Calculated properties

| crystal | symmetry | case | theory | remark | result |
|---|---|---|---|---|---|
| Y₄SnC₂Bi | #187 | neutral yttrium vacancy (V_Y) (site 2 of 2), 32-atom cell | hybrid DFT (HSE06) | doubtful | N(E) within ~0.4 eV of E_F 0.315 states/eV per atom |
| TaNb₂MoS₈ | #25 | - | rVV10 | - | N(E) within ~0.4 eV of E_F 0.608 states/eV per atom |
| CaCu4SbAs | Cmmm | - | MS0 | - | N(E) within ~0.4 eV of E_F 0.241 states/eV per atom |
| CoNi₂Ir | #123 | - | DFT (r2SCAN) | - | N(E) within ~0.4 eV of E_F 0.871 states/eV per atom; electron spin polarization in an energy window around E_F -47.45 %; largest atomic spin magnetic moment 2.164 μ_B |
| NbWCo4 | F-43m | - | r2SCAN+rVV10 | - | N(E) within ~0.4 eV of E_F 1.020 states/eV per atom; electron spin polarization in an energy window around E_F -16.02 %; largest atomic spin magnetic moment 1.771 μ_B |
| Sr₂Au₃ | #63 | - | DFT-LDA | - | N(E) within ~0.4 eV of E_F 0.407 states/eV per atom |
| Sc3Ni8In | P3m1 | Lu substituting for Sc (next to 1 In, 12 Ni and 3 Sc), 11.1% Lu | DFT (r2SCAN) | - | N(E) within ~0.4 eV of E_F 0.805 states/eV per atom |
| TiTaC | #156 | neutral carbon vacancy (V_C), 27-atom cell | DFT (r2SCAN) | - | N(E) within ~0.4 eV of E_F 0.678 states/eV per atom |
| Sc₃Co₂Ga | #123 | neutral scandium vacancy (V_Sc) (13-fold site), 24-atom cell | DFT (r2SCAN) | - | N(E) within ~0.4 eV of E_F 0.503 states/eV per atom; electron spin polarization in an energy window around E_F 10.17 %; largest atomic spin magnetic moment 1.294 μ_B |
| Ta₂CN | #164 | neutral carbon vacancy (V_C), 32-atom cell | DFT (PBEsol) | - | N(E) within ~0.4 eV of E_F 0.436 states/eV per atom |
| CaLa₂Si₂ | #127 | neutral silicon vacancy (V_Si), 30-atom cell | DFT (PBEsol) | - | N(E) within ~0.4 eV of E_F 0.626 states/eV per atom |
| L12 Fe₃Ga | - | chromium replacing gallium (Cr_Ga), 1 in 8 | DFT (r2SCAN) | doubtful | N(E) within ~0.4 eV of E_F 0.534 states/eV per atom; electron spin polarization in an energy window around E_F -49.61 %; total magnetic moment per cell 54.78 μ_B; largest atomic spin magnetic moment 3.389 μ_B |
| Mg₁₀LaPd₂ | #2 | neutral palladium vacancy (V_Pd), 26-atom cell | r2SCAN+SOC | - | N(E) within ~0.4 eV of E_F 0.526 states/eV per atom |
| Ir₂Co₂PtAl₅ | #2 | lead replacing aluminum (Pb_Al) (next to 6 Al, 3 Co, 4 Ir and 1 Pt), 1 in 15 | DFT (PBEsol) | - | N(E) within ~0.4 eV of E_F 0.356 states/eV per atom |
| La₈GeSe₄S₃ | #166 | bromine replacing selenium (Br_Se) (site 2 of 2), 12.5% Br | DFT-LDA | - | N(E) within ~0.4 eV of E_F 0.421 states/eV per atom |
| WC-type tantalum mononitride | - | niobium replacing tantalum (Nb_Ta), 12.5% Nb | DFT (PBEsol) | - | N(E) within ~0.4 eV of E_F 0.079 states/eV per atom |